DFT results

| Crystal | Symmetry | Case | experimental value | Functional | Remark | Result |
|---|---|---|---|---|---|---|
| (110) Na2CuCrF7 surface | Pnma, no. 62 | a half-occupied layer of F termination above F, F, 2 F, 2 F, Na4Cu2Cr2, 2 F, 2 F, F, F and 2 F | - | r2SCAN+U | - | F surface-atom displacement along the outward normal, referenced to the slab center 0.03 angstrom |
| Bi3In5S12 | C2/m, no. 12 | missing bismuth atom, on the 4i (0.45, 0, 0.29) site | - | HSE06 | further charges may be stable | (+1/−3) defect level above the top of the valence band 0.98 eV; (+1/−3) defect level below the bottom of the conduction band 1.10 eV |
| bixbyite In2O3 | - | interstitial platinum diffusion, q = +2 | - | r²SCAN | r2SCAN's barrier changed by +0.32 eV from the smaller supercell to the larger, so it may not be converged in the cell's size; this method missed its lab check | E_mig for diffusion in three dimensions 1.33 eV |
| (01-1) C28H28Cu2I2N6S2 surface | P-1, no. 2 | 2 H (out of C2H2) termination above 2 C (out of C2H2) and C2H2, from the bulk band edges | - | HSE06 | - | CBM depth below vacuum 2.57 eV |
| (100) Sr2Cu3O5 surface | Cmmm, no. 65 | Sr2Cu3O5 termination above Sr2Cu3O5 | - | r²SCAN | - | on-site magnetic moment μ of the outermost Cu atoms 0.44 μ_B |
| K2TeI6 | P2_1/c, no. 14 | missing iodine atom, Wyckoff 4e, x = 0.16, y = 0.0, z = 0.25 | - | r2SCAN+rVV10 with HSE06 band edges | - | ZPL of the conduction-band-to-defect transition (initial charge state +1) 1.21 eV; reorganization energy for electron capture by the q = +1 defect 0.84 eV; mean phonon energy ħω for electron capture at q = +1 12 meV; lower-bound estimate of the Huang–Rhys parameter S for electron trapping in charge state +1 68.5; classical electron capture barrier for charge state +1 0.04 eV |
| GeSeS | I-42d | random alloy | - | HSE06 | - | computed SOC-corrected band gap 2.71 eV; computed smallest direct gap 3.06 eV; computed bowing parameter b of the energy gap 0.93 eV |
| ordered Cd0.875Zn0.125Te | F-43m, no. 216 | substitutional lithium on the zinc site, in the growth environment that most promotes this defect | - | r2SCAN+rVV10 with HSE06 band edges | - | midgap formation energy -0.01 eV |
| (10-10) TlBi2 surface | P6/mmm, no. 191 | a half-occupied layer of Tl termination above Bi | - | r2SCAN+rVV10 | - | surface energy 0.46 J/m2 |
| Cu2MgSnSe4 | I-4, no. 82 | tin-on-magnesium antisite defect, in the growth environment that most promotes this defect | - | r2SCAN with HSE06 band edges | further charges may be stable | energy of formation for net charge +2 with the electron chemical potential at the VBM -0.34 eV; energy of formation for net charge +1 with the electron chemical potential at the VBM 0.25 eV; energy of formation for net charge 0 with the electron chemical potential at the VBM 1.11 eV |
| ordered Mg0.25Cd0.75Te | P-43m, no. 215 | substitutional lithium on the magnesium site | - | HSE06 | further charges may be stable | (+1/−1) defect level above the top of the valence band 0.12 eV; (+1/−1) defect level below the bottom of the conduction band 1.87 eV |
| (11-20) KGaBr4 surface | R3c, no. 161 | 2 Br termination above Br | - | r2SCAN+rVV10 | - | surface energy 0.12 J/m2 |
| ordered CdTe0.25Se0.75 | R3m, no. 160 | tellurium-on-cadmium antisite defect, Wyckoff position 3a (0, 0, 0.49) | - | r2SCAN+rVV10 with HSE06 band edges | further charges may be stable | unpaired electron number in the q = +1 state 1; unpaired electron number in the q = 0 state 0.00 |
| Ca2NbN3 | C2/c, no. 15 | calcium–niobium anti-site defect pair, charge: 0 | - | r²SCAN | - | E_f (close antisite pair) 1.92 eV |
| (10-10) magnetoplumbite-type SrGa12O19 surface | - | Sr (out of SrGa6O2) termination above O, a half-occupied layer of O, Ga6O2 (out of SrGa6O2) and 2 O | - | r²SCAN | - | surface energy 1.74 J/m2 |
| (010) TmP5 surface | P2_1/m, no. 11 | a half-occupied layer of TmP termination above P | - | r²SCAN | 4f levels left out | occupied surface-state level above the bulk VBM 0.16 eV; average surface stress (f_xx + f_yy)/2 (positive in tension) 1.2 N/m |
| MgBe2S3 | Cc, no. 9 | beryllium-on-magnesium antisite defect | - | r2SCAN with HSE06 band edges | - | (+1/0) defect level above the top of the valence band 0.15 eV; donor ionization energy (+1/0) 3.96 eV |
| (01-12) Sc2RuZn3 surface | R-3m, no. 166 | Sc termination above RuZn | - | r²SCAN | - | work function Φ 3.21 eV |
| (001) C4H3KN2O4 surface | C2/c, no. 15 | H termination above CO, from the bulk band edges | - | r2SCAN+rVV10 | - | CBM depth below vacuum 2.90 eV |
| (010) La3CS2 surface | Fddd, no. 70 | La termination above LaCS2 | - | r²SCAN | - | average surface stress (f_xx + f_yy)/2 (positive in tension) 1.2 N/m |
| (130) Ti3WIr2 surface | Cmmm, no. 65 | WIr2 termination above 3 Ti | - | r²SCAN | - | work function Φ 4.33 eV |
| cubic La2O3 | Ia-3, no. 206 | - | density 5.898 g/cm³ (cubic); La2O3 (P-3m1): cohesive energy 7.052 eV per atom (heats of formation) | r²SCAN | - | E above hull 0.0 meV per atom; cohesive energy (E_coh) 6.96 eV/atom; theoretical density 5.87 g/cm³ |
| (010) LaCO surface | C2/m, no. 12 | LaCO termination above LaCO | - | r²SCAN | - | computed surface band gap 3.01 eV |
| CaGa2S4 | Fddd, no. 70 | gallium-on-sulfur antisite defect, Wyck. 32h, x/a = 0.0, y/b = 0.34, z/c = 0.5 | - | r2SCAN with HSE06 band edges | further charges may be stable | (−1/−2) defect level above the top of the valence band 2.90 eV; (−1/−2) defect level below the bottom of the conduction band 1.05 eV; (−2/−3) defect level above the top of the valence band 3.80 eV; (−2/−3) defect level below the bottom of the conduction band 0.15 eV |